DFT results

With r²SCAN+rVV10, we obtain for a V_W+H_ad defect complex in freestanding 2H-WS2 (monolayer) (remark: not checked against measurements) a pair binding energy (neutral defects, positive = bound) of 2.35 eV.
With optB88-vdW//rev-vdW-DF2, we obtain for *CH3CH(CH3)CH3 → *CH3CH(CH2)CH3 + *H on RuAl(100) (Al-terminated) (remark: the same calculation in rev-vdW-DF2 missed its lab check) a transition-state energy relative to the adsorbed reactant of 1.54 eV and a transition-state energy relative to the gas-phase reactant of 1.09 eV.
Calculations on the W_Rh defect 1.8 Å below the Rh(100) surface with RPBE on rescaled rev-vdW-DF2 geometries (remark: the same calculation in rev-vdW-DF2 missed its lab check on pure metals) yield a reaction energy ΔE for host + W(s) → W-substituted host + Rh(s) of -1.37 eV and a segregation energy relative to the equivalent site 3.7 Å below the surface (negative if this site is favored) of -0.52 eV.
With optB88-vdW//rev-vdW-DF2, we obtain for the elementary step CNH2* + * → NH2* + C* on Ru(0001) (remark: the same calculation in rev-vdW-DF2 missed its lab check) a transition-state energy relative to the adsorbed reactant of 1.35 eV.
Calculations on an O atom (bonded to 2 In and 1 Ga; 3.77 Å from the defect) at interstitial H (charge -1; as H on metal; nearest metals Ga at 1.6 Å, Ga at 2.5 Å, In at 2.7 Å, Ga at 3.2 Å and Ga at 3.8 Å) in low-density a-InGaZnO4 model with ρ = 5.24 g·cm⁻³ with HSE06 on r²SCAN geometries (remark: such values missed their lab check; a learned potential made the glass; usually not the lowest form at this charge) yield a C_Q(¹⁷O) of 5.64 MHz.
Calculations on the gas-phase dissociative electron attachment e⁻ + (SiMe2OMe)2O → CH3Si(O)(CH3)OCH3 + SiMe2(OMe)⁻ (parent molecule: 1,3-dimethoxytetramethyldisiloxane) with B2GP-PLYP-D3(BJ)//ωB97X-D3(BJ) (remark: not checked against measurements) yield a thermochemical threshold E_th(0 K) of 5.24 eV.
With ωB97M-V//r²SCAN+rVV10, we obtain for the reaction O-H* + Ru(tmm)(CO)3 → O-Ru(CO)3(tmm·H)* (Ru(tmm)(CO)3 = tricarbonyl(trimethylenemethane)ruthenium) at a full inhibitor layer of butyl(dimethylamino)dimethylsilane (bound by SiMe2(nBu)(NMe2) + H* → SiC6H15* + C2H7N; 0.7 per nm²) on SiOCH model surface of methylated a-SiO2 (2.8 Si-CH3/nm², 1.4 OH/nm²) (slab cell with a surface area of 1.45 nm²) (remark: not checked against measurements; one patch of a glass that a learned potential made; the slab may have a lower form) a reaction energy with the products still adsorbed, referenced to the separated reactants of -0.07 eV.
With one-shot HSE06 on r²SCAN+rVV10 orbitals and geometries, we obtain for a freestanding (-101)-oriented monoclinic HfO2 (P21/c) thin film with a thickness of 8 cation layers (1 × 3 O removed and 1 × 2 N added per 35 Å² of each surface) (remark: this method missed its lab check; the k-mesh can miss a band edge) an E_vac − E_VBM(bulk) averaged over both surfaces of 7.75 eV.
Calculations on the gas-phase dissociative electron attachment e⁻ + TeHPh → TeH⁻ + Ph with PBE0-D3(BJ)//ωB97X-D3(BJ) (remark: not checked against measurements) yield a thermochemical threshold E_th(0 K) of 0.65 eV.
Calculations on the gas-phase dissociative ionization e⁻ + Te(SiMe3) → Te⁺ + SiMe3 + 2 e⁻ with CCSD(T)//ωB97X-D3(BJ) (remark: not checked against measurements) yield a thermochemical threshold E_th(0 K) of 11.70 eV.
With rev-vdW-DF2, we obtain for CH3F(a) → CH3(a) + F(a) on the Mo(110) facet (remark: this method missed its lab check) a transition-state energy relative to the adsorbed reactant of 0.70 eV and a transition-state energy relative to the gas-phase reactant of 0.36 eV.
Calculations on (Ca, Zr)-codoped w-GaN with Ca on 16.7% and Zr on 16.7% of cation sites (σ = 0, single SQS configuration, Ga32Ca8Zr8N48) with PBEsol (remark: not checked against measurements) yield a cell length a of 3.356 Å and a cell parameter c of 5.292 Å.
Calculations on the gas-phase reaction Sr(NMe2)2 → Sr(NMe2) + NMe2 with ωB97M-V//PBE0-D3(BJ) (remark: not checked against measurements) yield a bond-breaking enthalpy at 298 K of 251.3 kJ mol⁻¹, a reaction Gibbs free energy at 298 K and 1 bar of 200 kJ mol⁻¹, a reaction Gibbs free energy at 500 K and 1 bar of 163 kJ mol⁻¹ and a reaction Gibbs free energy at 700 K and 1 bar of 127 kJ mol⁻¹.
Calculations on Co substituting for Si at the coincidence interface of B20 CoSi(001) with bcc Ta(110) (antisite coverage of one per 1.15 nm², surface unit cells matched 6:15, relative rotation 1°, 2.7% and -3.2% strain on Ta) with PBEsol (remark: the same calculation in r2SCAN missed its lab check; an idealized interface, with no sites tried inside the Ta; a lower structure may exist; the interface was relaxed in a higher electronic state; the conductor would break within itself first) yield a negative of the Rice–Wang embrittling potency for an antisite atom on the CoSi fracture surface of 0.87 eV.
With PBEsol, we obtain for Er-doped m-Hf0.5Zr0.5O2 (P21/c), 6.25 cat% Er, with 1.56% compensating O vacancies (epitaxially strained to the (111) plane of the polar phase at +2% biaxial strain, in its own lowest-energy orientation, single Hf15Zr15Er2O63 SQS) (remark: not checked against measurements) a mean static dielectric constant at fixed strain of 20.1, a static ε^S_33 in the film frame, long axis at ~55° and twofold axis at ~55° to the film normal, normal within the obtuse monoclinic angle of 20.5, a tr(ε_∞)/3 of 5.20, a smallest principal component of the clamped static dielectric tensor of 17.0, an intermediate principal component of the static permittivity tensor (clamped) of 21.4 and a highest principal static relative permittivity at constant strain of 21.9.
Calculations on the reactant complex of the gas-phase reaction Si(CH3)3(N(CH3)2) + Si(OH)3(Si(OH)3) → Si(CH3)3(Si(OH)3) + Si(OH)3(N(CH3)2) (singlet; second reactant: a molecular model of an oxygen vacancy, which is an Si-Si bond; surface modeled: silica) with ωB97X-D3(BJ) yield a Si–N separation for the bond that undergoes scission in the reaction of 1.76 Å, a bond order (Mayer) of the Si–N bond broken on going from reactants to products of 0.94, a scissile Si–Si bond distance of 2.32 Å, a bond order (Mayer) of the cleaving Si–Si bond of 0.88, an interatomic distance for the Si-Si bond made in the reaction of 5.42 Å and a MBO(Si–Si) for the bond made in the reaction of 0.00.
With r²SCAN+rVV10, we obtain for the reaction SiHCl3(g) → SiCl3* + H* (dissociative adsorption) at two bonded surface atoms (bare Ge and bare Ge) on otherwise hydrogen-terminated Ge(110) surface (lateral cell area of 1.36 nm²) a d(Si–Ge) at the TS (bond formed) of 2.92 Å, a d(H–Ge) at the TS (bond formed) of 1.79 Å, a R(Si-H) in the transition-state geometry, bond broken of 1.62 Å and a lower bound on the magnitude of the imaginary frequency at the transition state of 136 cm-1.
Calculations on a surface Ga atom (bonded to 3 O; 0.4 Å below the surface's top heavy atom; one of 4 alike) of clean (010) surface of β-Ga2O3 with PBEsol ΔSCF on r²SCAN+rVV10 geometries (remark: its lab check passed, but had no case like this; the surface is metastable, as it has a lower form) yield an E_B(Ga 2p3/2) − E_B(substrate Ga 2p3/2) of 0.50 eV.
Calculations on wurtzite Al0.67Sc0.33N doped with 8.33% Y on the cation sites ((0001) layer biaxially strained by +3%, one Al28Sc16Y4N48 quasirandom cell, no configurational averaging) with r²SCAN+rVV10 (remark: this method missed its lab check) yield an ion-clamped dielectric constant perpendicular to c of 5.28 and a high-frequency dielectric constant parallel to the c axis of 5.58.
Calculations on the ligand transfer F* + SiCl4 → Cl* + SiFCl3, which hands Cl to a top La atom (originally bonded to 9 F) on LaF3(0001) surface (A = 1.33 nm² per surface cell) with ωB97M-V//r²SCAN+rVV10 (remark: r2SCAN+rVV10 missed its lab check on barriers; other bonds change too) yield an activation energy from the adsorbed state of 0.39 eV, an E_TS − E_separated reactants of -0.31 eV, a backward barrier from the adsorbed product state of 1.11 eV and an effective activation energy E_a,eff (largest uphill climb from any state to a later one, desorption included) of 0.68 eV.
Calculations on a hafnium-on-silicon substitution in beta-Si3N4 with DD-RSH-CAM (remark: spin-orbit coupling matters here, and is left out; less sure for a partly filled d or f shell) yield a (0/1−) acceptor level above the valence band of 5.42 eV, a (0/1−) acceptor level below the conduction band of 1.46 eV, a (1−/2−) double acceptor level above the valence band of 5.76 eV and a (1−/2−) double acceptor level below the conduction band of 1.13 eV.
With HSE06-D3(BJ)//r²SCAN+rVV10, we obtain for the etch step (*Si)(*SiH)2SiH + H2O(g) + H2O(g) → (*Si)(*SiH)SiH(OH) + *SiH2 + H2O(g) (H2O breaking the Si-Si chain bond, with a second H2O as the proton's relay) on (110) surface of silicon with every outermost atom terminated by a single hydrogen atom (1.25 nm² slab model) (remark: its k-points omit Γ, so the gap may be too wide) a position of the slab's lowest empty electronic level after the step and loss of any gaseous product (vacuum level set to zero) of -3.18 eV.
With ωB97M-V without VV10//ωB97X-D3(BJ), we obtain for gaseous MoCp(OMe)2 (name: (cyclopentadienyl)dimethoxomolybdenum) a permanent dipole moment (PDM) of 1.90 D.
With a mean-field microkinetic model on r²SCAN+rVV10//rev-vdW-DF2 (worse than guessing on published processes), we obtain for the IrCp(CO)2/O2/H2 thermal ALD process for Ir on Ir(211) (doses: 10 Pa for 2 s then 100 Pa for 10 s then 100 Pa for 10 s, with 5 s purges) (remark: this model missed its lab check; every site acts as a step edge in the model; the precursor already loosens a ligand as it lands; the model has no sink for the precursor's carbon, so any that stays limits growth; no growth of Ir, with solid C favoured; that may be false, as this functional puts deposition too far uphill) a net Ir GPC at 200 °C of 0.069 atoms/nm².